DFT results

1. WF₆ + Al(CH₃)₂Cl → WClF₅ + Al(CH₃)₂F ligand-exchange transition state in the gas phase, singlet channel, step 2 out of 2: ωB97X-V Al-F bond distance (bond that forms during the reaction) 1.71 Å, MBO of the Al–F bond that forms in the reaction 0.86
2. the product complex of the gas-phase ligand exchange MoO2F2 + Al(C2H5)3 → MoO2(C2H5)F + Al(C2H5)2F, singlet: ωB97X-D3(BJ) Al-F bond distance (bond that forms during the reaction) 1.79 Å, MBO of the Al–F bond that forms in the reaction 0.63